Calculated properties

PET-OMat-S (machine-learned potential) predicts that ZnSiN2 (space group P3m1) (-0.75% biaxial strain in the (0001) plane) has an E(ε) − E(0) of 1.403 meV atom⁻¹ and an average in-plane stress (tensile positive) of -2.814 GPa.

MACE-MPA-0 (machine-learned potential) gives Zr₂Te₃ (space group R-3, rhombohedral) (+1.5% axial strain in the [0001] direction) an E(ε) − E(0) of 1.132 meV atom⁻¹ and a stress along the uniaxial loading direction (positive for tension) of 0.844 GPa.

PET-OMAD-S (machine-learned potential) gives CoNiSi2 (space group Pmc21) (+1.5% biaxial strain in the (010) plane) an E(ε) − E(0) of 4.739 meV atom⁻¹ and an average in-plane stress (tensile positive) of 4.306 GPa.

r2SCAN meta-GGA predicts that Cu₂InGaO₄ (space group C2/m, monoclinic) (-1% axial strain in the [001] direction) has an E(ε) − E(0) of 0.705 meV atom⁻¹ and a stress along the uniaxial loading direction (positive for tension) of -1.840 GPa.

MACE-MPA-0 (machine-learned potential) predicts that MnFe₂ (space group P-3m1, trigonal) (-0.75% equibiaxial strain in (0001)) has an E(ε) − E(0) of 1.280 meV atom⁻¹ and an average in-plane stress (tensile positive) of -2.509 GPa.

PET-OMat-S (machine-learned potential) predicts that Cu₆SeS₅ (space group Cm, monoclinic) (-2.4% equibiaxial strain in (010)) has an E(ε) − E(0) of 7.651 meV atom⁻¹ and an average in-plane stress (tensile positive) of -3.005 GPa.

PET-MAD-S 1.6+D3(BJ) (machine-learned potential) predicts that Ga₇AlP₈ (space group P3m1, trigonal) (-2% equibiaxial strain in (0001)) has an E(ε) − E(0) of 10.32 meV atom⁻¹ and an average in-plane stress (tensile positive) of -4.286 GPa.

DFT-LDA predicts that SnSSe (space group P6₃mc, hexagonal) ((0001)-plane biaxial strain: +1.6%, cell clamped out of plane) has an E(ε) − E(0) of 5.718 meV atom⁻¹ and an average in-plane stress (tensile positive) of 2.398 GPa.

DFT (PBE) predicts that thortveitite-type yttrium disilicate (-0.8% equibiaxial strain in (100)) has an E(ε) − E(0) of 1.174 meV atom⁻¹ and an average in-plane stress (tensile positive) of -1.546 GPa.

GFN1-xTB (tight binding) gives Ga5As4Sb (space group R3m) (+1.2% uniaxial strain along [0001]) an E(ε) − E(0) of 1.004 meV atom⁻¹ and a stress along the uniaxial loading direction (positive for tension) of 1.074 GPa.

MACE-MPA-0 (machine-learned potential) predicts that RbLaIrO4 (space group I4mm) (+1% biaxial strain in the (100) plane) has an E(ε) − E(0) of 2.019 meV atom⁻¹ and an average in-plane stress (tensile positive) of 2.161 GPa.

DFT (PBEsol) predicts that alpha-quartz germanium dioxide (+2% equibiaxial strain in (0001)) has an E(ε) − E(0) of 1.635 meV atom⁻¹ and an average in-plane stress (tensile positive) of 1.260 GPa.

DFT-LDA gives Ge2SeTe (space group Cm) (+1% biaxial strain in the (010) plane) an E(ε) − E(0) of 1.458 meV atom⁻¹ and an average in-plane stress (tensile positive) of 0.964 GPa.

PET-OMAD-S (machine-learned potential) predicts that SiGe (space group P3m1, trigonal) (+0.75% equibiaxial strain in (0001)) has an E(ε) − E(0) of 1.275 meV atom⁻¹ and an average in-plane stress (tensile positive) of 1.269 GPa.

DFT (PBEsol) gives Zn₄SnSiO₈ (space group I-4, tetragonal) (-1.5% equibiaxial strain in (110)) an E(ε) − E(0) of 2.964 meV atom⁻¹ and an average in-plane stress (tensile positive) of -2.476 GPa.

SevenNet-l3i5 (machine-learned potential) gives manganese metastannate (space group R3c, rhombohedral) (+2% equibiaxial strain in (0001)) an E(ε) − E(0) of 8.297 meV atom⁻¹ and an average in-plane stress (tensile positive) of 5.378 GPa.

PBE+D3(BJ) gives Bi₃SbSeTe₅ (space group Cm, monoclinic) ((100)-plane biaxial strain: +2%, cell clamped out of plane) an E(ε) − E(0) of 7.288 meV atom⁻¹ and an average in-plane stress (tensile positive) of 1.747 GPa.

rev-vdW-DF2 gives Sn₂Ge₂SeS₂Te (space group Pm, monoclinic) (-1.6% axial strain in the [001] direction) an E(ε) − E(0) of 1.003 meV atom⁻¹ and a stress along the uniaxial loading direction (positive for tension) of -0.722 GPa.

DFT (PBE) gives Sn₂ZrTiO₆ (space group Pmm2, orthorhombic) (+1% axial strain in the [001] direction) an E(ε) − E(0) of 0.134 meV atom⁻¹ and a stress along the uniaxial loading direction (positive for tension) of 0.224 GPa.

DFT-LDA predicts that RbZn₄As₃ (space group P4/mmm, tetragonal) (-0.75% equibiaxial strain in (001)) has an E(ε) − E(0) of 0.927 meV atom⁻¹ and an average in-plane stress (tensile positive) of -0.826 GPa.

DFT-LDA gives β-diniobium nitride (-1.2% equibiaxial strain in (0001)) an E(ε) − E(0) of 5.874 meV atom⁻¹ and an average in-plane stress (tensile positive) of -5.739 GPa.

DFT (PBE) predicts that GaPb₃ (space group P6₃/mmc, hexagonal) (+3% equibiaxial strain in (0001)) (remark: doubtful) has an E(ε) − E(0) of 10.25 meV atom⁻¹.

DFT (PBE) gives HgZnS₂ (space group R3m, rhombohedral) (+3% equibiaxial strain in (0001)) an E(ε) − E(0) of 12.05 meV atom⁻¹ and an average in-plane stress (tensile positive) of 2.770 GPa.

r2SCAN meta-GGA gives HfVO₄ (space group Pc, monoclinic) (-3% equibiaxial strain in (001)) (remark: doubtful) an E(ε) − E(0) of 24.79 meV atom⁻¹.

SevenNet-l3i5 (machine-learned potential) predicts that TaW₆ (space group Fmmm, orthorhombic) (+2% equibiaxial strain in (010)) has an E(ε) − E(0) of 13.80 meV atom⁻¹ and an average in-plane stress (tensile positive) of 6.632 GPa.

PBE+D3(BJ) predicts that Al₂NP (space group R3m, rhombohedral) ((0001)-plane biaxial strain: +1.5%, cell clamped out of plane) has an E(ε) − E(0) of 5.153 meV atom⁻¹ and an average in-plane stress (tensile positive) of 3.663 GPa.

PET-OMat-S (machine-learned potential) predicts that InGa4PSb4 (space group R3m) (+2% biaxial strain in the (10-10) plane) has an E(ε) − E(0) of 6.308 meV atom⁻¹ and an average in-plane stress (tensile positive) of 1.685 GPa.

vdW-DF predicts that alpha-tin monoxide (+1% equibiaxial strain in (001)) (remark: doubtful: it relaxed to a cell whose proportions differ from the given one's by over 8%) has an E(ε) − E(0) of 1.682 meV atom⁻¹ and an average in-plane stress (tensile positive) of 1.271 GPa.

DFT (PBE) gives InAlAsSb (space group Pmm2, orthorhombic) (-0.75% equibiaxial strain in (100)) an E(ε) − E(0) of 1.015 meV atom⁻¹ and an average in-plane stress (tensile positive) of -0.750 GPa.

SevenNet-l3i5 (machine-learned potential) gives Li₂GaAlO₄ (space group C2/m, monoclinic) (+2% equibiaxial strain in (001)) an E(ε) − E(0) of 4.961 meV atom⁻¹ and an average in-plane stress (tensile positive) of 4.356 GPa.

revPBE+D3(BJ) gives GaAlN₂ (space group P3m1, trigonal) (+1% axial strain in the [0001] direction) an E(ε) − E(0) of 1.121 meV atom⁻¹ and a stress along the uniaxial loading direction (positive for tension) of 3.444 GPa.

DFT-LDA predicts that InGaPAs (space group Pm, monoclinic) (-1.2% equibiaxial strain in (100)) has an E(ε) − E(0) of 2.366 meV atom⁻¹ and an average in-plane stress (tensile positive) of -1.335 GPa.